First-principles data

Q: What does CCSD(T)//ωB97X-D3(BJ) give for the gas-phase dissociation Se(NMe2)(OH) → Se(OH) + NMe2 (remark: not checked against measurements)?
A: The bond dissociation energy at 0 K is 2.32 eV.

Q: What does r²SCAN+rVV10 give for the reaction O-SiMe3* + OH → O-SiMe2(OH)* + Me (ligand's substitution by a radical; following O-H* + SiMe3(NMe2) → O-SiMe3* + HNMe2; the grafted Si is bonded to one O of the surface) on hydroxylated α-cristobalite SiO2(101) with 4.9 single silanols per nm² (periodic surface cell, 1.63 nm²)?
A: The zero-point correction to the adsorption energy before reaction is 0.06 eV.

Q: What does r²SCAN + a Boltzmann size-effect model give for NiCuSb2 (P-3m1, no. 164) (single-crystalline, (10-11) top surface, I ∥ [-12-10], specularity parameter p = 0 at all surfaces) (remark: not checked against measurements; its bulk resistivity comes from a calculation that missed its lab check)?
A: The thin-film resistivity at 295 K (5 nm thick) is 16.0 μΩ cm, the thin-film resistivity at 295 K (10 nm thick) is 12.1 μΩ cm and the thin-film resistivity at 295 K (20 nm thick) is 9.98 μΩ cm.

Q: What does hybrid DFT (HSE06) give for C_{O} in monoclinic ZrO2 (P2_1/c, no. 14) (charge +1, spin 1/2, on the O site with 3 Zr at a mean 2.09 Å, about C1 symmetry, nucleus: O with 1 C at 1.38 Å and 3 Zr at 2.13 to 2.80 Å, 1.38 Å from the atom with the most spin) (remark: this charge is never the stable one)?
A: The isotropic ¹⁷O hyperfine coupling a is -14.4 MHz, the axial ¹⁷O hyperfine coupling b (A∥ = a + 2b) is -20.1 MHz, the quadrupole coupling eQVzz/h of ¹⁷O is -7.42 MHz, the field-gradient asymmetry η is 0.41, the net spin on the atom (in its Voronoi cell) is 0.119 electrons and the net s spin on the atom (in its PAW sphere) is 0.002 electrons.

Q: What does DD-RSH-CAM give for Ta_{i} in ordered PbZr0.5Ti0.5O3 (R3m, no. 160) (remark: a lower state may be missing; the guest may have taken a host atom's site; an unsure finite-size correction; this method missed its lab check on levels)?
A: The zero phonon line (hole capture at charge +4) is 2.71 eV, the relaxation energy (hole capture at charge +4) is 0.75 eV, the mean phonon energy (hole capture at charge +4) is 64 meV, the lower bound on the Huang Rhys factor (hole capture at charge +4) is 11.6, the classical barrier to nonradiative capture (hole capture at charge +4) is 1.28 eV and the emission peak if radiative (hole capture at charge +4) is 1.96 eV.

Task: estimate the PBE0-D3(BJ)/SMD//B3LYP-D4 result for the silicon nitride wet-etch step in which aqueous F⁻ with NH4⁺ breaks the Si-N bond of the model cluster Si(NH2)3-NH2 (associative reaction path, 1 M etchant as a preformed complex, 3 added explicit waters) (remark: this method missed its lab check; the change with temperature is unreliable; ωB97M-V's Si-N barriers are far below those from measured etch rates).
Answer: log10 of the Eyring rate per bond in s⁻¹ (80 °C, 1 mol/L of preassociated etchant) 5.4

Task: estimate the ωB97M-V/SMD//B3LYP-D4 result for the aqueous cleavage of the Si-H bond of Si(SiH3)3-H (a cluster model of silicon) by F⁻ with NH4⁺ (3 further explicit waters, etchant at 1 mol/L, its parts already together, associative path) (remark: this method missed its lab check).
Answer: gas-phase electronic part of the Gibbs energy barrier at 25 °C 31.8 kJ/mol, continuum solvation part of the Gibbs energy barrier at 25 °C 29.7 kJ/mol, zero-point part of the Gibbs energy barrier at 25 °C -7.6 kJ/mol, thermal enthalpy part of the Gibbs energy barrier at 25 °C 4.4 kJ/mol and entropic (-TΔS) part of the Gibbs energy barrier at 25 °C 42.1 kJ/mol

Task: estimate the RPBE//rev-vdW-DF2 result for the reaction HCOOH* → COOH* + H* on Ru(0001) precovered with 1.9 (EtCp) per nm² (1.59 nm² cell) (remark: any barrier to entering the layer is left out).
Answer: energy of the transition state relative to the gas-phase reactant 0.93 eV

Task: estimate the CCSD(T)//ωB97X-D3(BJ) result for gaseous Ru(CO)2(CNMe) (name: dicarbonyl(methyl isocyanide)ruthenium) (remark: not checked against measurements).
Answer: vertical ionization energy 6.72 eV, adiabatic ionization energy 6.63 eV, vertical electron affinity 0.78 eV, adiabatic electron affinity 1.22 eV and anion vertical detachment energy 1.87 eV

Task: estimate the PBE0-D3(BJ)/SMD//B3LYP-D4 result for Ge–H bond cleavage by F⁻ in the germanium cluster model GeH(GeH3)2–H in aqueous solution (1 further explicit water, etchant at 1 mol/L, direct path with no adduct) (remark: this method missed its lab check; with so few waters the separated reactants lie too high, so the etchant seems too reactive; ωB97M-V's barriers for Ge and SiGe are far above those from measured etch rates).
Answer: Gibbs energy barrier at 25 °C (largest rise from the reactants or any minimum reached first) 148.8 kJ/mol and log10 of the Eyring rate per bond in s⁻¹ (25 °C, 1 mol/L of etchant) -13.3

Task: estimate the RPBE on rescaled r²SCAN geometries result for a free-standing 1.14 nm thick (112) film of Al3Ti (I4/mmm) (D022 structure, 5 atomic layers, 300 K, current along [11-1]) (remark: not checked against measurements; functionals differ widely on its moments).
Answer: ballistic conductance per width (Fermi level shifted by -0.2 eV) 7.33 G₀/nm, ballistic conductance per width (Fermi level shifted by -0.1 eV) 6.21 G₀/nm, ballistic conductance per width (Fermi level shifted by +0.1 eV) 7.35 G₀/nm and ballistic conductance per width (Fermi level shifted by +0.2 eV) 5.98 G₀/nm

Task: estimate the r²SCAN+rVV10//rev-vdW-DF2 result for Ru(CO)4/RuAl(100) (Al-terminated) (remark: the same calculation in rev-vdW-DF2 missed its lab check on binding energies).
Answer: harmonic free energy of adsorption at 10 Pa (200 °C) -1.79 eV, harmonic free energy of adsorption at 10 Pa (300 °C) -1.51 eV and harmonic free energy of adsorption at 10 Pa (400 °C) -1.24 eV

Q: What does r²SCAN on HSE06 geometries give for N_{O}-Zn_{Ga} in InGaZnO4 (P2/m, no. 10) (Ga and Zn ordered in rows, charge +1, spin 1/2, on the O site with 2 Ga and 2 Zn at a mean 1.99 Å, about Cs symmetry, nucleus: O with 1 N at 1.35 Å and 1 In at 2.14 Å, 1.35 Å from the atom with the most spin) (remark: this charge is never the stable one; in a test radical the isotropic part was over 25% off the all-electron value)?
A: The isotropic ¹⁷O hyperfine coupling a is -48.1 MHz and the axial ¹⁷O hyperfine coupling b (A∥ = a + 2b) is -55.3 MHz.

Task: estimate the binary-encounter-Bethe (BEB) theory on Hartree-Fock orbitals with an ωB97M-V threshold result for gaseous Ge2H4 (name: digermene) (remark: not checked against measurements).
Answer: total electron-impact ionization cross section at 10 eV 0.828 Å², total electron-impact ionization cross section at 12 eV 1.60 Å², total electron-impact ionization cross section at 15 eV 3.21 Å², total electron-impact ionization cross section at 20 eV 5.49 Å², total electron-impact ionization cross section at 30 eV 8.18 Å² and total electron-impact ionization cross section at 50 eV 9.43 Å²

Q: What does hybrid DFT (HSE06) give for AlB2-type ScB2 (P6/mmm, no. 191) (crystal structure from r2SCAN)?
A: The product ρλ of resistivity and mean free path (constant mean free path, along a) is 11.0 ×10⁻¹⁶ Ω m², the product ρλ of resistivity and mean free path (constant mean free path, along c) is 12.6 ×10⁻¹⁶ Ω m² and the product ρλ of resistivity and mean free path (constant mean free path, from the conductivity's mean over directions) is 11.5 ×10⁻¹⁶ Ω m².

Q: What does r²SCAN+rVV10 give for tetragonal P42/nmc ZrO2 with Sc substituting 6.25% of the cation sites and charge-compensating vacancies on 1.56% of the O sites (no applied stress, one SQS realization with cell contents Zr30Sc2O63)?
A: The density is 5.961 g/cm³ and the effective polar phonon frequency is 220 cm-1.